First-principles data

ZrTi3O8 (space group P2), +1.6% uniaxial strain along [001] by r²SCAN → longest distance from O to its first shell of neighbours 2.195 Å, mean transverse strain -0.486 %
ZrSeTe, free-standing 2D crystal, biaxial strain ε$_∥$ = -2% by MS2 → density of states within about 0.2 eV of the Fermi level 0.271 states/eV per atom, energy relative to the unstrained cell 8.262 meV/atom, mean in-plane stress, positive in tension -1.214 N/m
monoclinic Ti$_3$ZrSi$_3$Ge (space group Pm) by LDA → density of states within about 0.2 eV of the Fermi level 0.297 states/eV per atom
rhombohedral AlYSc$_2$O$_6$ (space group R3) by GGA-PBEsol (remark: doubtful) → mean electron mass 2.89 electron masses
trigonal Ni$_2$Ir$_3$FeSi$_3$ (space group P3m1) by r²SCAN → net moment 0.36 μB per atom
tetragonal NbFeCa$_2$O$_6$ (space group P4/mmm) by GGA-PBE → net moment 0.37 μB per atom
orthorhombic TiHfN$_2$ (space group Pmmn), -2% biaxial strain parallel to (001) by GGA-PBE → longest distance from N to its first shell of neighbours 2.272 Å, strain normal to the (001) plane 1.397 %
orthorhombic NbW$_2$VS$_8$ (space group Pmm2), +1.6% (010) biaxial strain, out-of-plane dimension fixed by PBE+D3(BJ) → density of states within about 0.4 eV of the Fermi level 0.293 states/eV per atom, spin polarisation near the Fermi level -18.66 %, largest spin moment on one atom 0.787 μB, energy relative to the unstrained cell 7.195 meV/atom, mean in-plane stress, positive in tension 4.022 GPa
rhombohedral HgCdSSe (space group R3m), -2% biaxial strain parallel to (0001) by PET-MAD-S 1.6 (machine-learned potential) → lowest optical phonon at the zone centre (negative if imaginary) 26.34 cm⁻¹
monoclinic Sc$_3$BN$_4$ (space group Pm), at 9 GPa by r²SCAN → hole mass (harmonic mean over directions) 1.078 m_e
rhombohedral Mn$_2$S$_3$ (dimanganese trisulfide) (space group R$\bar{3}$c) by GGA-PBEsol → net moment 0.00 μB per atom
monoclinic ZrTiO$_4$ (zirconium titanate) (space group Pc), sheared by +1.8% between the [001] and [010] axes by SevenNet-l3i5 (machine-learned potential) → energy relative to the unstrained cell 0.734 meV/atom, shear stress 1.165 GPa
tetragonal Al$_5$Ni$_4$Co (space group P4/mmm), ε_[100] = +1%, uniaxial by EAM (force field) → volume 11.5 Å³ per atom
CaPbSn2O6 (space group Amm2) by vdW-DF → energy of formation -1.79 eV per atom
hexagonal SiC (carborundum) (space group P6$_3$/mmc), in the GeC lattice by r²SCAN → computed smallest direct gap 0.876 eV [measured: unstrained SiC (3C, F-43m): smallest direct gap 5.8 eV (X5v-X1c critical point transition, assigned with band calculation, reflectivity)]
Pt$_2$TiS$_2$Se$_4$, free-standing 2D crystal, ε = +2% along the shortest lattice translation, zero transverse strain by GFN1-xTB (tight binding) → computed smallest direct gap 0.560 eV